BaSrMnTeO₆ [F4̄3m] by MACE-MPA-0 (machine-learned potential) (remark: not the ground state) => shear modulus (Hill average) 60.05 GPa, Young's modulus (Hill average) 153.8 GPa, highest zone-centre vibration of the computed cell 693.9 cm⁻¹, Poisson's ratio (Hill average) 0.281, longitudinal speed of sound in a polycrystal 5.773 km/s, transverse speed of sound in a polycrystal 3.187 km/s
SrCa₅Se₆ [C2/m] by PET-OMat-S+D3(BJ) (machine-learned potential) => shear modulus (Hill average) 33.83 GPa, Young's modulus (Hill average) 82.50 GPa, Poisson's ratio (Hill average) 0.219, longitudinal speed of sound in a polycrystal 4.832 km/s, transverse speed of sound in a polycrystal 2.897 km/s, elastic Debye temperature 321.5 K
TaNbWSi₆ [P2] by PET-MAD-S 1.6 (machine-learned potential) => shear modulus (Hill average) 150.0 GPa, Young's modulus (Hill average) 351.8 GPa, Poisson's ratio (Hill average) 0.173, longitudinal speed of sound in a polycrystal 6.768 km/s, transverse speed of sound in a polycrystal 4.256 km/s, elastic Debye temperature 579.4 K
Pt₃Cu₅ [R3̄m] by PET-OMAD-S (machine-learned potential) => shear modulus (Hill average) 70.24 GPa, Young's modulus (Hill average) 187.6 GPa, elastic constant C11 312.1 GPa, elastic constant C12 139.4 GPa, elastic constant C13 125.6 GPa, elastic constant C33 302.7 GPa